Compound	Space group	Method	Result
Pr5Si3	I4/mcm	DFT (r2SCAN)	ρλ along the worst axis 48.7 ×10⁻¹⁶ Ω m²; spin polarization P of the electric current 29 %
monoclinic La₄IrAsS₂	P2/m	r2SCAN+rVV10	ρλ along the worst axis 36.0 ×10⁻¹⁶ Ω m²
Sr4CaPd2	Ima2	DFT (r2SCAN)	ρλ along the worst axis 62.7 ×10⁻¹⁶ Ω m²
orthorhombic La₃MoC₃	Cmcm	DFT (r2SCAN)	ρλ along the worst axis 105 ×10⁻¹⁶ Ω m²
orthorhombic Y₃Ag₃Al₈	Immm	DFT (r2SCAN)	ρλ along the worst axis 42.5 ×10⁻¹⁶ Ω m²
tetragonal Sr₂Rh₃PtGe₄	P4̄m2	DFT (r2SCAN)	ρλ along the worst axis 36.3 ×10⁻¹⁶ Ω m²
trigonal AgCuSnF₆	P3̄1c	DFT (r2SCAN)	ρλ along the worst axis 179 ×10⁻¹⁶ Ω m²; spin polarization P of the electric current 20 %
CoNi2Cu	Pmmm	DFT (r2SCAN)	ρλ along the worst axis 8.08 ×10⁻¹⁶ Ω m²; spin polarization P of the electric current 53 %
monoclinic Ca₂Ag₃Zn	Cm	DFT (r2SCAN)	ρλ along the worst axis 18.2 ×10⁻¹⁶ Ω m²
orthorhombic TiCoSi	Pnma	DFT (r2SCAN)	ρλ along the worst axis 37.2 ×10⁻¹⁶ Ω m²; spin polarization P of the electric current -12 %
tetragonal ordered CoPdAs₀.₅P₀.₅	P4mm	DFT (r2SCAN)	ρλ along the worst axis 37.8 ×10⁻¹⁶ Ω m²
Ba3PtIn2	C2/c	DFT (r2SCAN)	ρλ along the worst axis 82.0 ×10⁻¹⁶ Ω m²
trigonal Sr₂PtZn₆	P3̄m1	DFT (r2SCAN)	ρλ along the worst axis 18.2 ×10⁻¹⁶ Ω m²
tetragonal MgAg₃Al₂	P4/mmm	DFT (r2SCAN)	ρλ along the worst axis 16.0 ×10⁻¹⁶ Ω m²
orthorhombic Zr₂AlGe₃	Amm2	DFT (r2SCAN)	ρλ along the worst axis 38.0 ×10⁻¹⁶ Ω m²
monoclinic PdCuAu₄	C2/m	DFT (r2SCAN)	ρλ along the worst axis 11.8 ×10⁻¹⁶ Ω m²